First-principles data

Crystal	Case	Theory	Remark	Normal stress along the film's 4.91 Å in-plane cell edge for bulk material under identical strain (compression negative) [GPa]	in-plane stress perpendicular to the 4.91 Å cell edge in the bulk crystal at the same strain (tensile positive) [GPa]	Magnitude of the in-plane shear stress along the 4.91 Å cell edge in the bulk crystal at the same strain [GPa]	Diagonal component of the surface stress tensor along the 4.91 Å cell edge (tension positive) [N/m]	Tension-positive surface stress at right angles to the cell's 4.91 Å side [N/m]	Unsigned shear surface stress along the cell's 4.91 Å side [N/m]
substrate-free ZrO₂ film with a thickness of 6 cation layers, cut parallel to the (001) plane of the polar Pca21 crystal	polar axis ∥ c, biaxial strain ε = -3%, 1 × (OH⁻ on the +P face, H⁺ on the −P face) added per 25 Å² surface cell	r2SCAN+rVV10	not checked against measurements	-14.49	-15.93	0.03	3.32	0.55	2.47